Simulation summary

[r2SCAN meta-GGA] hexagonal TiGe (No. 194): volume = 18 Å³/atom